Ca,Ta-codoped polar orthorhombic ZrO2 (Pca2₁) with 6.25% Ca and 12.5% Ta on the cation sites, cell and ions relaxed to zero stress, single Zr26Ta4Ca2O64 SQS cell by r2SCAN+rVV10 -> mean Born effective charge of Ta 6.26 e, mean Born effective charge of Zr 5.39 e, mean Born effective charge of Ca 2.57 e, mean Born effective charge of O -2.66 e